- low-cristobalite SiO2(101) (single-silanol coverage: 4.9 nm⁻²), band of the Si-O stretch of OH bonded to Hf and Si (one mode per cell) at the reacting site before the step O-HfCl3* + iPrOH → O-HfCl2(OiPr)* + HCl (earlier: HfCl4 binds at O-H and loses Cl as HCl), cell area 1.6 nm²: GGA-PBEsol (remark: not checked against measurements; less sure, as it couples to atoms that were held; rough, from few k-points) in-plane infrared intensity Ix + Iy per cell 280 km/mol